Simulation summary

SG4 gives LaSc2RhZn2 (I4mm) (remark: doubtful: the cell and its end members may not have kept one structure) a mixing enthalpy with respect to P4/mmm Sc3RhZn2 and P4/mmm La3RhZn2 of 54.42 meV/atom.

SG4 predicts that Zn2RhScLa2 (#139) (remark: doubtful: the cell and its end members may not have kept one structure) has a mixing enthalpy with respect to P4/mmm Sc3RhZn2 and P4/mmm La3RhZn2 of 62.58 meV/atom.